DFT results

InGaZnO4 in the amorphous phase, In atom (bonded to 6 O; 3.37 Å from the defect) at an O vacancy holding two H (charge +2; as one H on metal and a hydroxyl; the missing O was bonded to 3 In and 1 Zn; nearest metals In at 1.8 Å, Zn at 2.0 Å, In at 2.4 Å, In at 2.6 Å and Ga at 3.5 Å) by LAK on r²SCAN geometries (remark: such values missed their lab check, which had only other elements; a learned potential made the glass; includes a lasting rearrangement of the glass) → QCC C_Q for In-115 -237 MHz